Computed values

PBEsol predicts that a neutral vacant Pt site in nickel platinum fluoride NiPtF$_{6}$ (space group No. 148) (32-atom supercell) has a mean radial displacement of the defect's first coordination shell (positive outward) of 0.164 Å and a greatest distance moved by any host atom of 0.237 Å. SCAN predicts that the (10-11) facet of rhombohedral In$_{2}$O$_{3}$ (9.2 Å thin film) has an ionization potential of 6.9 eV. As measured, In2O3 (Ia-3) has an ionisation energy of 8.15 eV. HSE06@PBE gives a neutral As vacancy in In2Al2P3As (space group P1) (under +0.5% of biaxial strain in the (001) plane (on the ordered crystal's own axes), 32-atom cell) (remark: doubtful) a computed highest occupied to lowest unoccupied eigenvalue gap of 0.489 eV. PET-MAD-S 1.6 (machine-learned potential) gives neutral S on the Ta site (next to 6 S) in WTaS$_{3}$Se (space group No. 156) (relative to the pure elements, supercell of 36 atoms) (remark: doubtful: it includes the strain energy of another functional's geometry) a formation enthalpy of 5.9 eV. PBE predicts that TaW$_{2}$Mo$_{2}$ intermetallic (space group No. 42) has an a of 3.195 Å, a b lattice parameter of 4.541 Å, a c lattice constant of 22.56 Å, a calculated density of 15.03 g cm⁻³, a mean distance to the closest neighbouring atom of 2.740 Å and a shortest interatomic distance of 2.720 Å. PET-MAD-S 1.6 (machine-learned potential) predicts that In$_{6}$PNAs$_{2}$Sb$_{2}$ (space group No. 8) has a VRH shear modulus G of 24.30 GPa, a Young's modulus (Voigt–Reuss–Hill average) of 63.82 GPa, a maximum zone-centre phonon frequency ω$_{max}$ of the modelled cell of 465.6 cm-1, a mixing enthalpy with respect to Cm In$_{3}$PAsSb and Cm In$_{3}$NAsSb of 3.377 meV per atom, a VRH Poisson's ratio of 0.313 and an empirical-model Hv of 3.669 GPa. r2SCAN+D3(BJ) predicts that neutral S on the Se site (site 4 of 4) in WMoS$_{2}$Se$_{2}$ (space group No. 1) (24-atom supercell) has a mean radial displacement of the defect's first coordination shell (positive outward) of -0.024 Å and a greatest distance moved by any host atom of 0.026 Å. PBEsol predicts that the (11-20) facet of Hf$_{2}$N$_{2}$S (space group No. 194) (7.1 Å thin film) has a computed E$_{g}$ (direct) of 1.788 eV. HSE06@PBE predicts that the lanthanum yttrium oxide LaYO$_{3}$ (space group No. 164) has a computed E$_{g}$ (direct) of 5.673 eV. r2SCAN predicts that a neutral vacant Na site in sodium tantalum nitride NaTaN$_{2}$ (space group No. 166) (28-atom supercell) has a mean radial displacement of the defect's first coordination shell (positive outward) of 0.027 Å and a greatest distance moved by any host atom of 0.067 Å. PBE predicts that the (11-20) facet of palladium nickel silicide PdNiSi$_{4}$ (space group No. 166) (7.9 Å thin film) (remark: doubtful: it includes the strain energy of another functional's geometry) has a surface energy σ of 0.9 J/m2. PBE predicts that a (010) film of PdNiSi2 (about 11 Å thick (on the ordered crystal's own axes), with Sn for the outermost Si) has a WF of 4.4 eV.